According to r²SCAN+rVV10, rock-salt LiCl in Fm-3m has a ΔHf of -2.13 eV atom⁻¹. In the lab, it shows a formation enthalpy of -408 kJ/mol (298 K). According to r²SCAN+rVV10, tetragonal ThPI in P4/nmm has a mean atomic volume of 30.2 Å3/atom. According to DFT (r2SCAN), cubic NaTl in Fd-3m has a calculated energy gap of 0.00 eV. According to HSE06+D3, tetragonal HgICl in I-4m2 has a calculated energy gap of 2.99 eV. At the DFT (r2SCAN) level, BaICl in Pnma shows a calculated density of 4.71 g/cc, an energy relative to competing phases of -39 meV atom⁻¹ and an atomisation energy per atom of 4.10 eV atom⁻¹. Experimentally, BaICl (Pnma) has a density of 4.6 g/cm³ (Eu-doped). At the DFT (r2SCAN) level, tetragonal La4Si3 in I4/mmm shows a net magnetization of 0.10 μ_B/atom. According to r²SCAN+rVV10, α-UO3 in P-3m1 has a calculated density of 9.37 g/cc, an energy relative to competing phases of 39 meV atom⁻¹ and an atomisation energy per atom of 6.84 eV atom⁻¹. As measured, it has a density of 8.34 g/cm³ (α, hexagonal, X-ray). At the isotropic Eliashberg theory in PBEsol level, BaRh2Ge2 in I4/mmm shows a superconducting Tc within the isotropic approximation to Eliashberg theory of 0.0 K. At the DFT (r2SCAN) level, tetragonal Li2CuP2 in I-4m2 shows a net magnetization of 0.00 μ_B/atom. At the DFT (PBE) level, hexagonal PaPtP in P-6m2 shows a calculated density of 13.26 g/cc, an energy relative to competing phases of -14 meV atom⁻¹, an atomisation energy per atom of 6.48 eV atom⁻¹ and a total DOS at the Fermi energy of 0.52 per eV per atom. According to DFT (r2SCAN), tetragonal MgRuSi in I4mm has a net magnetization of 0.00 μ_B/atom. At the evGW0 level, dolomite-type BaTi(BO3)2 in R-3 shows a calculated energy gap of 5.58 eV. At the r²SCAN+rVV10 level, rhombohedral KSr2SbTe4 in R-3m shows a calculated density of 4.75 g/cc, an atomisation energy per atom of 3.39 eV atom⁻¹ and a total DOS at the Fermi energy of 0.077 per eV per atom. At the DFT (r2SCAN) level, cubic HgSiO2 in Fd-3m shows a mean atomic volume of 13.5 Å3/atom. At the DFT (r2SCAN) level, cubic ZrSeS in F-43m shows a net magnetization of 0.00 μ_B/atom. At the r²SCAN+rVV10 level, rhombohedral CsTlRe2O8 in R-3 shows a calculated min. direct gap of 4.26 eV.